Computed values

Al1 N7 Sc6 [C2/m], V_Sc⁰ (site 3 of 3), 42-site supercell, all Δμ = 0 relative to the elemental phases | r2SCAN+D3(BJ)-ATM | defect formation enthalpy ΔHf 10.17 eV
Al1 In4 P4 Sb1 [Imm2], Sb_P⁰ (site 4 of 4), 30-site supercell, all Δμ = 0 relative to the elemental phases | SevenNet-l3i5 (machine-learned potential) | defect formation enthalpy ΔHf 0.56 eV
Ba3 O9 Pb1 Sn2 [P-3m1], V_Sn⁰, 30-site supercell, all Δμ = 0 relative to the elemental phases | vdW-DF-cx (remark: doubtful: it includes the strain energy of another functional's geometry) | defect formation enthalpy ΔHf 10.61 eV
TiRh7 [Fm-3m], neutral Ti vacancy, 32-atom cell, Ti-rich | rSCAN (remark: doubtful: it includes the strain energy of another functional's geometry) | defect formation enthalpy ΔHf 3.70 eV